Calculated properties

DFT-r2SCAN gives ScCuSi (Pnma, no. 62) a D_calc of 4.87 g/cm3, an E_hull (compound itself excluded from the hull) of -42 meV atom⁻¹, a cohesive energy E_c of 4.89 eV/atom and a Fermi-level density of states of 0.30 per eV per atom. As measured, ScCuSi (Pnma) has a density of 4.81 g/cm³ (TiNiSi type, X-ray density, X-ray diffraction).

DFT-r2SCAN predicts that Ag2Sn5Te7 (P-1, no. 2) has a D_calc of 6.83 g/cm3 and a Fermi-level density of states of 0.486 per eV per atom.

DFT-r2SCAN gives Rh2In2Sb (P2_1/m, no. 11) a D_calc of 9.51 g/cm3, an E_hull (compound itself excluded from the hull) of 46 meV atom⁻¹, a cohesive energy E_c of 4.10 eV/atom and a Fermi-level density of states of 0.25 per eV per atom.

r2SCAN+rVV10 predicts that CuHg32Be6SbSe40 (P2, no. 3) (NSP calculation) has a D_calc of 7.69 g/cm3 and a cohesive energy E_c of 2.34 eV/atom.